First-principles data

* orthorhombic NbTiLiN3 [Imm2, #44]: r2SCAN net magnetic moment μ 0.0 Bohr magnetons per atom
* K2Nb2WO9 [P3m1]: r2SCAN theoretical density 5.26 g/cm3, E_compound − E_competing phases 30 meV atom⁻¹, cohesive energy 6.07 eV/atom
* SrMg4Sb2Te2 [P-3m1]: optB86b-vdW volume 29 Å³ per atom
* LaBiS2Cl2 [Pmn21]: r2SCAN ΔE_f -1.7 eV/atom
* Cs3PO4 [Imm2], gap: HSE06, wavelength: 589, thickness: 500: r2SCAN with independent particles and HSE06's gap ε_∞ (IPA) 2.73
* cubic PaCeBaKO6 [F-43m, #216]: r2SCAN+rVV10 computed energy gap 2.4 eV
* LiSrAs [Pnma]: r2SCAN, averaged at 300 K average hole effective mass 0.50 m_0
* orthorhombic TcTlO4 [Pnma, #62]: r2SCAN+rVV10 ΔE_f -1.5 eV/atom